Calculated properties

crystal	case	theory	remark	result
Al_n cluster (n = 5) on a 4H-SiC(0001) slab with all top Si atoms singly H-terminated	lowest form found, unreacted with the surface	DFT-PBEsol	the same calculation in r2SCAN+rVV10 missed its lab check; a larger cell may hold a lower, longer shape; rests on an intact structure that is metastable against reacting with the surface	Eb/n relative to isolated adatoms (positive = attractive) 1.49 eV; adatom detachment energy (one atom, final state an isolated adatom) 2.04 eV; formation energy per atom relative to the bulk metal 1.75 eV; energy released per atom on forming the adsorbed cluster from free gas-phase atoms (positive if exothermic) 2.05 eV; energy required to break up into separate 3- and 2-atom clusters on the surface 3.24 eV
2-atom Mo cluster on α-cristobalite SiO2(101) with 4.9 F per 100 Å²	lowest form found, unreacted with the surface	r2SCAN+rVV10	this method missed its lab check; rests on an intact structure that is metastable against reacting with the surface	Eb/n relative to isolated adatoms (positive = attractive) 1.28 eV; adatom detachment energy (one atom, final state an isolated adatom) 2.55 eV